[DFT (r2SCAN)] a-In–Ga–Zn–O with cation ratio In:Ga:Zn = 10:1:1, O atom (neighbours Ga at 1.93 Å (which has 4 O), In at 2.02 Å (5 O), In at 2.09 Å (5 O); 2.4 Å from the defect) at an O vacancy holding two H (charge 0; as two H on metals; the missing O was bonded to 2 In, 1 Ga and 1 Zn; nearest metals Ga at 2.2 Å, Zn at 2.2 Å, In at 2.2 Å, In at 2.3 Å and In at 3.6 Å) (remark: not checked against measurements; a learned potential made the glass; with the core hole its sign may differ): initial-state O 1s core-level shift (CLS) from the mean O binding energy in the defect-free film = -0.22 eV, initial-state O 1s core-level binding energy shift relative to the same atom in the defect-free structure = -0.32 eV
[harmonic transition-state theory on RPBE//rev-vdW-DF2] SiCl2CH2CHCH2* → SiClCH2CHCH2* + Cl* on Ni/Si-terminated NiSi(111): log10 of the rate constant of the forward reaction in s⁻¹ at 200 °C = 11.5, log10 of the rate constant of the forward reaction in s⁻¹ at 300 °C = 11.8, log10 of the rate constant of the forward reaction in s⁻¹ at 400 °C = 12.0
[r²SCAN-D4//ωB97X-D3(BJ)] gas-phase HfOI fragmenting into HfO and atomic iodine (remark: not checked against measurements): bond cleavage energy at 0 K = 3.28 eV
[r²SCAN ΔSCF on r²SCAN+rVV10 geometries] α-cristobalite SiO2(101) with 4.9 single silanols per nm², O atom (in a molecule with no bond to the surface; bonded to C; accepting 2 H bonds from O) of intact adsorbed tBuCOOH, coverage 0.61 per nm² (remark: its lab check passed, but had no case like this): O 1s binding energy (referenced to the vacuum level of the adsorbate-free surface, calibrated to one measured line) = 538.01 eV, ΔBE(O 1s) vs. the substrate peak = 0.04 eV, initial-state O 1s chemical shift referenced to the substrate signal = 0.12 eV, relaxation contribution to the O 1s chemical shift with respect to the substrate peak = -0.08 eV